[r2SCAN] VMnPd2 (P4/mmm): d(log moment)/d(log volume) = 0.66, bulk modulus = 147 GPa
[r2SCAN] La4CoGe2 (P2_1/m): mean atoms-in-molecules (AIM) basin volume for La = 26.0 Å^3, mean atoms-in-molecules (AIM) basin volume for Co = 19.5 Å^3, mean atoms-in-molecules (AIM) basin volume for Ge = 33.9 Å^3
[r2SCAN] La2GeS5 (Pbam): abs(CQ) for Ge = 18.8 MHz, highest pure quadrupole resonance frequency of germanium = 3.09 MHz
[r2SCAN] AuZn2 (Cmcm): unscreened plasma frequency = 8.18 eV, root mean square (RMS) electron velocity on the Fermi surface = 12.9 ×10⁵ m/s, ρ0λ product = 9.84 ×10⁻¹⁶ Ω m², smallest intraband plasma frequency = 7.64 eV, plasma frequency along the direction where it is highest = 8.63 eV, ρλ product along the best axis = 9.25 ×10⁻¹⁶ Ω m²
[r2SCAN] Ag2Te2O7 (Imma): absorption cross section per unit volume of a small sphere in water from 400 to 700 nm = 6.7 μm²/μm³, absorption cross section per unit volume of a small sphere in water from 700 to 1350 nm = 5.2 μm²/μm³
[r2SCAN] Sc3AuC (I4/mcm): ΔHf = -0.76 eV/atom
[r2SCAN] Mn2Cu3Ge (P6_3/mmc): nearest-neighbour Cu–Cu distance = 2.37 Å, nearest-neighbour Cu–Ge distance = 2.43 Å, nearest-neighbour Mn–Cu distance = 2.79 Å
[r2SCAN] TeO2 (tellurium(IV) oxide) (P-1): E above hull = 27 meV atom⁻¹, E_coh per atom = 3.68 eV/atom, ρ = 5.60 g/cm3, formation energy with SOC = -1.011 eV/atom; vs lab value: TeO2 (P41212): cohesive energy = 3.57 eV per atom (heats of formation), formation enthalpy = -77.58 kcal/mol (291 K); TeO2 (paratellurite, P41212): density = 6 g/cm³ (293 K)
[r2SCAN] CaPd8Al4 (I4/mmm): abs(CQ) for Al = 6.73 MHz, highest pure quadrupole resonance frequency of aluminum = 2.01 MHz
[r2SCAN+U+rVV10] AgFeCl3 (C2/m): E above hull = 20 meV atom⁻¹, ρ = 4.27 g/cm3
[r2SCAN] CaGaSbO5 (C2/c): electron DOS effective mass = 0.36 m₀, effective density of states in the conduction band at room temperature = 5.4e+18 cm⁻³, gap to the next-higher conduction band = 2.75 eV, effective mass of holes = 2.9 m₀, valence-band density-of-states effective mass = 3.8 m₀, valence-band effective DOS at room temperature = 1.8e+20 cm⁻³
[r2SCAN] VCoB (P-62m): magnetic moment per atom = 0.54 μB/atom
[r2SCAN] LaPS (Pnma): ΔE(VB1–VB2) = 0.00 eV
[HSE06] YPSe2S2 (P-1): calculated smallest direct gap = 2.40 eV, calculated SOC-corrected band gap = 2.28 eV
[r2SCAN] K3Rh(C2O4)2Cl2·4H2O (C2/m): calculated Eg = 2.46 eV
[r2SCAN+U] CoCrSbO6 (P4_2nm): shear modulus G = 108 GPa, Young's modulus (Y) = 278 GPa, Poisson coefficient = 0.29, ρ = 6.08 g/cm3, bulk modulus = 219 GPa, Ranganathan–Ostoja-Starzewski anisotropy index = 1.5